An In atom (neighbours O at 2.07, 2.09, 2.10 and 2.14 Å; H at 1.93 Å; nearest metal Ga at 3.22 Å; 1.93 Å from the defect) at an O vacancy holding one H (charge 0; as H on metal; the missing O was bonded to 2 In and 1 Ga; nearest metals In at 1.8 Å, Ga at 1.9 Å, In at 2.4 Å, Ga at 3.2 Å and Ga at 3.3 Å) in indium gallium oxide (amorphous, 1 In per 2 Ga) was studied in HSE06 on r2SCAN geometries (remark: a learned potential made the glass; it may ionize in a larger cell; this form is never the stable one in HSE06), where its s-channel spin population in the atom's projector augmented-wave sphere equals 0.039 electrons, its p-orbital spin population in the atom's PAW sphere equals 0.029 electrons and its n_d↑ − n_d↓ in the atom's PAW sphere equals 0.011 electrons.

Within LAK on r2SCAN geometries, a Ga atom (neighbours O at 1.82, 1.84, 1.85 and 1.90 Å; nearest metal Zn at 3.17 Å; 4.66 Å from the defect) at an O vacancy (charge +1; the missing O was bonded to 2 Ga and 1 Zn; nearest metals Zn at 1.8 Å, Ga at 1.8 Å, Ga at 2.9 Å, Ga at 3.2 Å and Ga at 3.2 Å) in amorphous In-Ga-Zn oxide (In:Ga:Zn = 1:2:1) (remark: a learned potential made the glass; this form is never the stable one in HSE06) is found to have a s-channel spin population in the atom's projector augmented-wave sphere of 0.002 electrons, a p-orbital spin population in the atom's PAW sphere of 0.002 electrons and a n_d↑ − n_d↓ in the atom's PAW sphere of 0.001 electrons.

An O atom (neighbours Ga at 1.87 Å (which has 4 O), Zn at 1.93 Å (4 O), Zn at 2.06 Å (4 O), Zn at 2.20 Å (4 O); 2.64 Å from the defect) at an O vacancy (charge +1; the missing O was bonded to 1 In, 1 Ga and 2 Zn; nearest metals Zn at 1.9 Å, Ga at 2.0 Å, In at 2.5 Å, Zn at 2.9 Å and Ga at 3.7 Å) in InGaZnO4 (amorphous, quench rate = 3 K/ps) was studied in r2SCAN (remark: a learned potential made the glass; this form is never the stable one in HSE06), where its s-channel spin population in the atom's projector augmented-wave sphere equals 0.007 electrons and its p-orbital spin population in the atom's PAW sphere equals 0.055 electrons.

A Zn atom (neighbours O at 1.92, 1.97 and 2.00 Å; nearest metal Zn at 2.91 Å; 2.0 Å from the defect) at an O vacancy (charge +1; the missing O was bonded to 4 Zn; nearest metals Zn at 1.5 Å, Zn at 2.0 Å, Zn at 2.0 Å, Zn at 2.9 Å and Zn at 3.5 Å) in gallium zinc oxide (amorphous, 1 Ga per 5 Zn) was studied in LAK on r2SCAN geometries (remark: a learned potential made the glass; this form is never the stable one in HSE06), where its s-channel spin population in the atom's projector augmented-wave sphere equals 0.036 electrons, its p-orbital spin population in the atom's PAW sphere equals 0.045 electrons and its n_d↑ − n_d↓ in the atom's PAW sphere equals 0.008 electrons.

An O atom (neighbours Ga at 1.81 Å (which has 4 O), Ga at 1.82 Å (3 O), In at 2.20 Å (6 O); 2.49 Å from the defect) at an O vacancy (charge +1; the missing O was bonded to 1 In and 2 Ga; nearest metals Ga at 1.8 Å, Ga at 1.9 Å, In at 2.7 Å, Zn at 3.4 Å and In at 3.5 Å) in amorphous In-Ga-Zn oxide (In:Ga:Zn = 1:3:2) was studied in HSE06 on r2SCAN geometries (remark: a learned potential made the glass; this form is never the stable one in HSE06), where its s-channel spin population in the atom's projector augmented-wave sphere equals 0.005 electrons and its p-orbital spin population in the atom's PAW sphere equals 0.051 electrons.

An O atom (neighbours Ga at 1.89 Å (which has 3 O), Zn at 2.04 Å (4 O), In at 2.13 Å (4 O), In at 2.46 Å (6 O); 2.41 Å from the defect) at an O vacancy (charge +1; the missing O was bonded to 1 In, 1 Ga and 1 Zn; nearest metals Ga at 1.8 Å, Zn at 1.9 Å, In at 2.4 Å, Zn at 3.3 Å and Zn at 3.4 Å) in amorphous InGaZnO_x (In/Ga/Zn molar ratio 2/1/2) was studied in r2SCAN (remark: a learned potential made the glass; this form is never the stable one in HSE06), where its s-channel spin population in the atom's projector augmented-wave sphere equals 0.004 electrons and its p-orbital spin population in the atom's PAW sphere equals 0.059 electrons.

A Zn atom (neighbours O at 1.98, 2.00, 2.04 and 2.05 Å; H at 2.03 Å; nearest metal Ga at 2.82 Å; 1.9 Å from the defect) at an O vacancy holding one H (charge 0; as H on metal; the missing O was bonded to 2 Ga and 1 Zn; nearest metals Zn at 1.9 Å, Ga at 1.9 Å, Ga at 2.3 Å, Zn at 3.3 Å and Ga at 3.3 Å) in gallium zinc oxide (amorphous, 1 Ga per 1 Zn) was studied in HSE06 on r2SCAN geometries (remark: a learned potential made the glass; this form is never the stable one in HSE06), where its s-channel spin population in the atom's projector augmented-wave sphere equals 0.002 electrons, its p-orbital spin population in the atom's PAW sphere equals 0.002 electrons and its n_d↑ − n_d↓ in the atom's PAW sphere equals 0.003 electrons.

Within LAK on r2SCAN geometries, an In atom (neighbours O at 2.07, 2.08, 2.11, 2.16 and 2.16 Å; nearest metal Zn at 3.03 Å; 4.54 Å from the defect) at interstitial H (charge 0; as H on metal; nearest metals Zn at 1.7 Å, Zn at 1.8 Å, Zn at 2.9 Å, In at 3.1 Å and Zn at 3.2 Å) in indium zinc oxide (amorphous, 1 In per 2 Zn) (remark: a learned potential made the glass; this form is never the stable one in HSE06) is found to have a s-channel spin population in the atom's projector augmented-wave sphere of -0.001 electrons, a p-orbital spin population in the atom's PAW sphere of 0.000 electrons and a n_d↑ − n_d↓ in the atom's PAW sphere of 0.002 electrons.

Within HSE06 on r2SCAN geometries, a Ga atom (neighbours O at 1.85, 1.86 and 1.90 Å; nearest metal Ga at 3.03 Å; 2.02 Å from the defect) with the most spin in its sphere at an O vacancy holding two H (charge +1; as H2; the missing O was bonded to 2 In, 1 Ga and 1 Zn; nearest metals Ga at 2.0 Å, Zn at 2.6 Å, In at 2.8 Å, In at 3.1 Å and In at 3.6 Å) in amorphous In-Ga-Zn oxide (In:Ga:Zn = 3:2:1) (remark: a learned potential made the glass; it may ionize in a larger cell; this form is never the stable one in HSE06) is found to have a s-channel spin population in the atom's projector augmented-wave sphere of 0.145 electrons, a p-orbital spin population in the atom's PAW sphere of 0.121 electrons and a n_d↑ − n_d↓ in the atom's PAW sphere of 0.010 electrons.

An O atom (neighbours Zn at 1.94 Å (which has 4 O), In at 2.14 Å (6 O), In at 2.23 Å (6 O), In at 2.38 Å (4 O); 2.79 Å from the defect) at an O vacancy (charge +1; the missing O was bonded to 3 In; nearest metals In at 1.8 Å, In at 2.3 Å, In at 3.4 Å, In at 3.6 Å and In at 3.7 Å) in indium zinc oxide (amorphous, 2 In per 1 Zn) was studied in HSE06 on r2SCAN geometries (remark: a learned potential made the glass; it may ionize in a larger cell; this form is never the stable one in HSE06), where its s-channel spin population in the atom's projector augmented-wave sphere equals 0.007 electrons and its p-orbital spin population in the atom's PAW sphere equals 0.044 electrons.

An In atom (neighbours O at 2.07, 2.09, 2.10, 2.17 and 2.34 Å; nearest metal Ga at 3.26 Å; 5.02 Å from the defect) at an O vacancy (charge +1; the missing O was bonded to 1 In and 2 Ga; nearest metals Ga at 1.5 Å, Ga at 2.5 Å, In at 2.6 Å, In at 3.4 Å and Ga at 3.6 Å) in amorphous In-Ga oxide (In:Ga = 1:5) was studied in HSE06 on r2SCAN geometries (remark: a learned potential made the glass; this form is never the stable one in HSE06), where its s-channel spin population in the atom's projector augmented-wave sphere equals 0.004 electrons, its p-orbital spin population in the atom's PAW sphere equals 0.003 electrons and its n_d↑ − n_d↓ in the atom's PAW sphere equals 0.001 electrons.

An O atom (neighbours Ga at 1.85 Å (which has 3 O), Ga at 1.85 Å (4 O), Ga at 1.92 Å (5 O); 2.95 Å from the defect) at an O vacancy (charge +1; the missing O was bonded to 1 In and 2 Ga; nearest metals Ga at 1.7 Å, Ga at 2.2 Å, In at 2.5 Å, Ga at 3.1 Å and Ga at 3.4 Å) in amorphous In-Ga-Zn oxide (In:Ga:Zn = 1:4:1) was studied in HSE06 on r2SCAN geometries (remark: a learned potential made the glass; this form is never the stable one in HSE06), where its s-channel spin population in the atom's projector augmented-wave sphere equals 0.008 electrons and its p-orbital spin population in the atom's PAW sphere equals 0.054 electrons.

An In atom (neighbours O at 2.06, 2.13, 2.14, 2.19, 2.26 and 2.53 Å; nearest metal Ga at 3.07 Å; 4.97 Å from the defect) at an O vacancy holding one H (charge 0; as H on metal; the missing O was bonded to 2 In and 2 Ga; nearest metals In at 1.7 Å, Zn at 1.8 Å, Ga at 2.2 Å, Ga at 3.2 Å and Ga at 3.6 Å) in amorphous In-Ga-Zn oxide (In:Ga:Zn = 2:3:1) was studied in r2SCAN (remark: a learned potential made the glass; it may ionize in a larger cell; this form is never the stable one in HSE06), where its s-channel spin population in the atom's projector augmented-wave sphere equals 0.004 electrons, its p-orbital spin population in the atom's PAW sphere equals 0.001 electrons and its n_d↑ − n_d↓ in the atom's PAW sphere equals 0.000 electrons.

Within LAK on r2SCAN geometries, a Zn atom (neighbours O at 2.00, 2.00, 2.02 and 2.06 Å; H at 1.84 Å; nearest metal Zn at 2.85 Å; 1.84 Å from the defect) at interstitial H (charge 0; as H on metal; nearest metals Zn at 1.7 Å, Zn at 1.8 Å, Zn at 2.8 Å, Zn at 2.9 Å and In at 2.9 Å) in indium zinc oxide (amorphous, 1 In per 3 Zn) (remark: a learned potential made the glass; the structure isn't a minimum in HSE06; this form is never the stable one in HSE06) is found to have a s-channel spin population in the atom's projector augmented-wave sphere of -0.005 electrons, a p-orbital spin population in the atom's PAW sphere of 0.000 electrons and a n_d↑ − n_d↓ in the atom's PAW sphere of 0.047 electrons.

Within LAK on r2SCAN geometries, a Ga atom (neighbours O at 1.89, 1.90, 1.98, 2.02, 2.08 and 2.11 Å; nearest metal Ga at 2.94 Å; 4.27 Å from the defect) at an O vacancy (charge +1; the missing O was bonded to 4 Ga; nearest metals Ga at 1.7 Å, Ga at 2.1 Å, Ga at 2.2 Å, Ga at 2.3 Å and Ga at 3.3 Å) in amorphous Ga2O3 (a-Ga2O3) (remark: a learned potential made the glass; this form is never the stable one in HSE06) is found to have a s-channel spin population in the atom's projector augmented-wave sphere of 0.003 electrons, a p-orbital spin population in the atom's PAW sphere of 0.003 electrons and a n_d↑ − n_d↓ in the atom's PAW sphere of 0.002 electrons.

An In atom (neighbours O at 2.07, 2.08, 2.14, 2.28 and 2.29 Å; nearest metal In at 3.04 Å; 2.19 Å from the defect) at an O vacancy (charge +1; the missing O was bonded to 4 In; nearest metals In at 2.1 Å, In at 2.2 Å, In at 2.4 Å, In at 2.5 Å and Ga at 3.4 Å) in indium gallium oxide (amorphous, 2 In per 1 Ga) was studied in LAK on r2SCAN geometries (remark: a learned potential made the glass; it may ionize in a larger cell; this form is never the stable one in HSE06), where its s-channel spin population in the atom's projector augmented-wave sphere equals 0.022 electrons, its p-orbital spin population in the atom's PAW sphere equals 0.017 electrons and its n_d↑ − n_d↓ in the atom's PAW sphere equals 0.006 electrons.

An O atom (neighbours Zn at 1.92 Å (which has 4 O), Zn at 1.96 Å (5 O), Zn at 1.97 Å (4 O), Ga at 2.21 Å (4 O); 2.95 Å from the defect) at an O vacancy (charge +1; the missing O was bonded to 1 Ga and 2 Zn; nearest metals Ga at 1.7 Å, Zn at 1.9 Å, Zn at 2.3 Å, Ga at 3.0 Å and Ga at 3.5 Å) in amorphous Ga-Zn oxide (Ga:Zn = 1:2) was studied in LAK on r2SCAN geometries (remark: a learned potential made the glass; this form is never the stable one in HSE06), where its s-channel spin population in the atom's projector augmented-wave sphere equals 0.006 electrons and its p-orbital spin population in the atom's PAW sphere equals 0.058 electrons.

A Ga atom (neighbours O at 1.84, 1.85 and 1.93 Å; nearest metal Zn at 2.97 Å; 1.85 Å from the defect) with the most spin in its sphere at an O vacancy (charge +1; the missing O was bonded to 2 Ga and 2 Zn; nearest metals Ga at 1.9 Å, Zn at 2.4 Å, Zn at 2.4 Å, Ga at 2.7 Å and Ga at 3.5 Å) in amorphous In-Ga-Zn oxide (In:Ga:Zn = 1:3:6) was studied in HSE06 on r2SCAN geometries (remark: a learned potential made the glass; this form is never the stable one in HSE06), where its s-channel spin population in the atom's projector augmented-wave sphere equals 0.131 electrons, its p-orbital spin population in the atom's PAW sphere equals 0.115 electrons and its n_d↑ − n_d↓ in the atom's PAW sphere equals 0.007 electrons.

Within r2SCAN, an In atom (neighbours O at 2.04, 2.08, 2.12, 2.20 and 2.24 Å; nearest metal In at 3.02 Å; 3.03 Å from the defect) at interstitial H (charge 0; as H on metal; nearest metals Zn at 1.7 Å, Zn at 1.7 Å, In at 3.0 Å, Ga at 3.3 Å and Zn at 3.7 Å) in amorphous In-Ga-Zn oxide (In:Ga:Zn = 5:1:6) (remark: a learned potential made the glass; the structure isn't a minimum in HSE06; this form is never the stable one in HSE06) is found to have a s-channel spin population in the atom's projector augmented-wave sphere of -0.001 electrons, a p-orbital spin population in the atom's PAW sphere of -0.001 electrons and a n_d↑ − n_d↓ in the atom's PAW sphere of 0.000 electrons.

Within HSE06 on r2SCAN geometries, an In atom (neighbours O at 2.06, 2.08 and 2.23 Å; nearest metal In at 3.13 Å; 1.88 Å from the defect) with the most spin in its sphere at an O vacancy (charge +1; the missing O was bonded to 3 In; nearest metals In at 1.9 Å, In at 2.1 Å, In at 2.7 Å, Zn at 3.0 Å and Zn at 3.3 Å) in indium zinc oxide (amorphous, 1 In per 1 Zn) (remark: a learned potential made the glass; this form is never the stable one in HSE06) is found to have a s-channel spin population in the atom's projector augmented-wave sphere of 0.079 electrons, a p-orbital spin population in the atom's PAW sphere of 0.072 electrons and a n_d↑ − n_d↓ in the atom's PAW sphere of 0.006 electrons.